DFT results

Task: estimate the r2SCAN on r2SCAN+rVV10 geometries result for a Hf atom (bonded to 4 Cl, and to 2 O of the surface) of intact adsorbed HfCl4 on bare monoclinic-phase HfO2 (-111) substrate (coverage 0.76 per nm²) (remark: partly dissociated, with a bond stretched by over 18%).
Answer: Bader charge on Hf in the ground state 2.48 e, Bader charge on Hf in the core-hole state, including the charge of the hole 2.50 e and core-hole-induced increase in the adsorbate's Bader electron count (overestimates CT) 0.42